{"formula": "amorphous InGaZnO4", "case": "O atom (bonded to 3 Ga and 1 Zn; 3.19 Å from the defect) at an O vacancy holding one H (charge -1; as H on metal; the missing O was bonded to 2 In and 1 Zn; nearest metals In at 2.0 Å, In at 2.1 Å, Zn at 2.4 Å, Ga at 2.8 Å and Ga at 2.9 Å)", "xc": "LAK on r²SCAN geometries", "remark": "such values missed their lab check; a learned potential made the glass; metals trap two of the electrons, and in HSE06 such forms are almost never as stable as charge +1", "¹⁷O quadrupole coupling constant (C_Q) [MHz]": 3.32}